{"formula": "Y2MnFeO6", "sg": "P21/c", "xc": "r2SCAN", "compression modulus [GPa]": 175}
{"formula": "RaNi2Zn", "sg": "Pmma", "xc": "r2SCAN", "compression modulus [GPa]": 38}
{"formula": "TiV3O9", "sg": "P21/c", "xc": "r2SCAN+U", "compression modulus [GPa]": 62}
{"formula": "BaCa2MgSi2O8", "sg": "P-3", "xc": "r2SCAN", "compression modulus [GPa]": 115}